RuNO₂F₆ (Cmmm), at 1.5 gigapascals; SevenNet-0+D3(BJ) (machine-learned potential); volume: 13 Å³ per atom
LaCuSi (P6₃/mmc), under uniaxial strain of -4.5% in the [11-20] direction; PBEsol; lowest optical phonon at the zone centre (negative if imaginary): 74.80 cm⁻¹
ScGe (scandium monogermanide) (Cmcm); r²SCAN; volume: 19 Å³ per atom
K2GeH6 (Fm-3m); mBEEF; volume: 14 Å³ per atom
YCuOSe (P4/nmm); PBEsol; lowest optical phonon at the zone centre (negative if imaginary): 62.65 cm⁻¹; mean electronic relative permittivity: 8.154; long-wavelength refractive index (mean over directions): 2.856
Sr₂PtCu₃ (R-3m); HSE06; energy of formation: -0.2 eV per atom
ordered In₀.₅Al₀.₅S (I4/mcm); r²SCAN; lowest optical phonon at the zone centre (negative if imaginary): 50.63 cm⁻¹
BaCa₂LaCu (P4/mmm); optB88-vdW; volume: 37 Å³ per atom